crystal  system  method  remark  segregation energy from its most stable site in bulk W (negative if bound) [eV]
interstitial oxygen at the asymmetric Σ27 grain boundary (1 -4 1)/(-11 -4 5) in body-centred cubic tungsten (35.4° misorientation)  ML-potential energy ranking 1 of 88 (1 = lowest energy), solute loading 0.78 atoms per nm²  DFT (PBEsol)  not checked against measurements  -3.07